{"compound": "IrXeF7", "space_group": "P1", "method": "r2SCAN+D4", "formation energy [eV per atom]": -1.3}
{"compound": "cubic perovskite potassium cadmium fluoride", "method": "PBE0", "computed E_g [eV]": 5.8}
{"compound": "Lu2Fe3Si", "space_group": "P63/mmc", "system": "double counting: fixed, kelvin: 600", "method": "PBEsol+DMFT at 600 K with a fixed double counting", "magnetic-ion contribution to the states at the poorer edge of the DMFT gap (0 if there is no gap or a wide band sets it) [%]": 0.0}
{"compound": "SrFe2Se4", "space_group": "I4/m", "system": "transition: Néel", "method": "r2SCAN linear response", "Curie-Weiss temperature from linear response [K]": -2005, "width of the magnon spectrum calculated by linear response [meV]": 221, "magnon velocity v_m calculated by the linear-response method [km s⁻¹]": 102.7}
{"compound": "AlSb2Te2Br5", "space_group": "P-1", "method": "r2SCAN+D4", "mean atomic volume [Å³ per atom]": 36}
{"compound": "Mg4Sb2S", "space_group": "I-4m2", "method": "r2SCAN", "total magnetic moment per atom [μB/atom]": 0.0}
{"compound": "anti-Th3P4-type Nd4Sb3", "method": "r2SCAN+rVV10", "remark": "4f levels left out", "computed E_g [eV]": 0.0}
{"compound": "MnS", "space_group": "P63/mmc", "measured": "MnS (phase not stated): cohesive energy 185 kcal/mol (four-coordinate structure); MnS (α, Fm-3m): density 3.99 g/cm³ (pycnometry)", "method": "r2SCAN+rVV10", "density [g/cm³]": 4.31, "E_compound − E_competing phases [meV per atom]": -70, "cohesive energy [eV per atom]": 4.38}